compound  system  theory  remark  Maxwellian electron-impact ionization rate coefficient at Te = 2 eV [m³/s]  Maxwellian electron-impact ionization rate coefficient at Te = 3 eV [m³/s]  Maxwellian electron-impact ionization rate coefficient at Te = 5 eV [m³/s]  Maxwellian electron-impact ionization rate coefficient at Te = 10 eV [m³/s]
gaseous CuHF  name: fluorohydridocopper  binary-encounter-Bethe (BEB) theory on G0W0 levels//ωB97X-D3(BJ)  not checked against measurements  4.6e-17  5.3e-16  4.4e-15  2.7e-14